Within PBE0-D4//rev-vdW-DF2, solid Cu2(C11H23N2O)2 (C11H23N2O has SMILES CC(C)N=C([N-]C(C)C)OC(C)(C)C) (molecular crystal, space group Pbca, 4 formula units per primitive cell) (remark: the same calculation in rev-vdW-DF2 missed its lab check on differences between like compounds; melting and decomposition are ignored; this method overstates metal-organics' vapor pressures, on average over tenfold) is found to have a log10 vapour pressure (Pa) at 25 °C of -3.3, a log10 vapour pressure (Pa) at 125 °C of 2.6, a log10 vapour pressure (Pa) at 175 °C of 4.6, a log10 vapour pressure (Pa) at 225 °C of 6.1 and a sublimation temperature at 1 Torr vapor pressure of 387 K.
solid Ga(C7H13N2)(Me)2 (C7H13N2 has SMILES CN=C(C)C=C(C)[N-]C) (molecular crystal, space group Pmmn, 2 formula units per primitive cell, hypothetical packing copied from the Al analogue) was studied in r²SCAN+rVV10//rev-vdW-DF2 (remark: the same calculation in rev-vdW-DF2 missed its lab check on differences between like compounds; melting and decomposition are ignored), where its log10 vapour pressure (Pa) at 25 °C equals -1.5, its log10 vapour pressure (Pa) at 75 °C equals 1.0, its log10 vapour pressure (Pa) at 125 °C equals 2.9 and its sublimation temperature at 1 Torr vapor pressure equals 375 K.
Within r²SCAN-D4//rev-vdW-DF2, solid Ta4Cl16F4 (molecular crystal, space group I-4, 1 formula unit per primitive cell) (remark: the same calculation in rev-vdW-DF2 missed its lab check on differences between like compounds; melting and decomposition are ignored) is found to have a log10 vapour pressure (Pa) at 25 °C of 0.3, a log10 vapour pressure (Pa) at 50 °C of 1.4, a log10 vapour pressure (Pa) at 100 °C of 3.3, a log10 vapour pressure (Pa) at 150 °C of 4.7 and a sublimation temperature at 1 Torr vapor pressure of 340 K.
solid Ni(C7H14NS2)2 (C7H14NS2 has SMILES CCCN(CCC)C(=S)[S-]) (molecular crystal, space group P-1, 2 formula units per primitive cell, an ordered model of a disordered crystal) was studied in PBE0-D4//rev-vdW-DF2 (remark: the same calculation in rev-vdW-DF2 missed its lab check on differences between like compounds; melting and decomposition are ignored; this method overstates metal-organics' vapor pressures, on average over tenfold; a very soft mode may overstate the entropy and pressure), where its log10 vapour pressure (Pa) at 25 °C equals -8.1, its log10 vapour pressure (Pa) at 200 °C equals 2.3, its log10 vapour pressure (Pa) at 250 °C equals 4.0, its log10 vapour pressure (Pa) at 300 °C equals 5.3 and its sublimation temperature at 1 Torr vapor pressure equals 469 K.
solid In(C5H10NOS)(Et)2 (C5H10NOS has SMILES CCN(CC)C(=O)[S-]) (molecules joined by long bonds, space group P21/c, 4 formula units per primitive cell) was studied in r²SCAN+rVV10//rev-vdW-DF2 (remark: the same calculation in rev-vdW-DF2 missed its lab check on differences between like compounds; melting and decomposition are ignored), where its log10 vapour pressure (Pa) at 25 °C equals -4.6, its log10 vapour pressure (Pa) at 50 °C equals -2.7, its log10 vapour pressure (Pa) at 100 °C equals 0.2, its log10 vapour pressure (Pa) at 150 °C equals 2.4 and its sublimation temperature at 1 Torr vapor pressure equals 417 K.
Within r²SCAN-D4//rev-vdW-DF2, solid Ga(PMe3)H3 (molecular crystal, space group P21/m, 2 formula units per primitive cell) (remark: the same calculation in rev-vdW-DF2 missed its lab check on differences between like compounds; melting and decomposition are ignored; this method overstates metal-organics' vapor pressures, on average over tenfold) is found to have a log10 vapour pressure (Pa) at -25 °C of -0.5, a log10 vapour pressure (Pa) at 25 °C of 2.2, a log10 vapour pressure (Pa) at 75 °C of 4.0 and a sublimation temperature at 1 Torr vapor pressure of 298 K.
Within r²SCAN-D4//rev-vdW-DF2, solid CH3GeNO (SMILES O=C=[N][GeH3]) (molecular crystal, space group Pnma, 4 formula units per primitive cell) (remark: the same calculation in rev-vdW-DF2 missed its lab check on differences between like compounds; melting and decomposition are ignored) is found to have a log10 vapour pressure (Pa) at -125 °C of -3.1, a log10 vapour pressure (Pa) at -75 °C of 1.4, a log10 vapour pressure (Pa) at -25 °C of 4.0, a log10 vapour pressure (Pa) at 25 °C of 5.7 and a sublimation temperature at 1 Torr vapor pressure of 210 K.
solid Ru(C6H8)(C6H6) (C6H8 has SMILES C1=CCCC=C1) (molecular crystal, space group P212121, 4 formula units per primitive cell) was studied in PBE0-D4//rev-vdW-DF2 (remark: the same calculation in rev-vdW-DF2 missed its lab check on differences between like compounds; melting and decomposition are ignored; this method overstates metal-organics' vapor pressures, on average over tenfold; a very soft mode may overstate the entropy and pressure), where its log10 vapour pressure (Pa) at 25 °C equals 1.3, its log10 vapour pressure (Pa) at 50 °C equals 2.4, its log10 vapour pressure (Pa) at 100 °C equals 4.2, its log10 vapour pressure (Pa) at 150 °C equals 5.5 and its sublimation temperature at 1 Torr vapor pressure equals 316 K.
Within rev-vdW-DF2, solid Al(C9H11F6N2O)(Me)2 (C9H11F6N2O has SMILES CN(C)CCN=C(C=C([O-])C(F)(F)F)C(F)(F)F) (molecular crystal, space group P21/c, 4 formula units per primitive cell, hypothetical packing copied from the In analogue, an ordered model of a disordered crystal) (remark: this method missed its lab check on differences between like compounds; melting and decomposition are ignored; this method overstates metal-organics' vapor pressures, on average over tenfold; this functional's sublimation energies depend on the pseudopotentials) is found to have a log10 vapour pressure (Pa) at 25 °C of -0.9, a log10 vapour pressure (Pa) at 75 °C of 1.7, a log10 vapour pressure (Pa) at 125 °C of 3.6 and a sublimation temperature at 1 Torr vapor pressure of 358 K.
Within rev-vdW-DF2, solid In(CH2SiMe3)3 (CH2SiMe3 has SMILES C[Si](C)(C)[CH2-]) (molecular crystal, space group P-1, 2 formula units per primitive cell) (remark: this method missed its lab check on differences between like compounds; melting and decomposition are ignored; this method overstates metal-organics' vapor pressures, on average over tenfold; this functional's sublimation energies depend on the pseudopotentials) is found to have a log10 vapour pressure (Pa) at 25 °C of -2.0, a log10 vapour pressure (Pa) at 50 °C of -0.4, a log10 vapour pressure (Pa) at 100 °C of 2.1, a log10 vapour pressure (Pa) at 150 °C of 4.0 and a sublimation temperature at 1 Torr vapor pressure of 374 K.
Within PBE0-D4//rev-vdW-DF2, Ta₂Cl₁₀(s) (molecular crystal, space group C2/m, 3 formula units per primitive cell) (remark: the same calculation in rev-vdW-DF2 missed its lab check on differences between like compounds; melting and decomposition are ignored) is found to have a log10 vapour pressure (Pa) at 25 °C of 2.1, a log10 vapour pressure (Pa) at 75 °C of 3.9, a log10 vapour pressure (Pa) at 125 °C of 5.3 and a sublimation temperature at 1 Torr vapor pressure of 298 K.
Within rev-vdW-DF2, Nb₂Br₁₀(s) (molecular crystal, space group P-1, 1 formula unit per primitive cell) (remark: this method missed its lab check on differences between like compounds; melting and decomposition are ignored; this functional's sublimation energies depend on the pseudopotentials) is found to have a log10 vapour pressure (Pa) at 25 °C of -2.4, a log10 vapour pressure (Pa) at 75 °C of 0.1, a log10 vapour pressure (Pa) at 125 °C of 1.9, a log10 vapour pressure (Pa) at 175 °C of 3.4 and a sublimation temperature at 1 Torr vapor pressure of 405 K.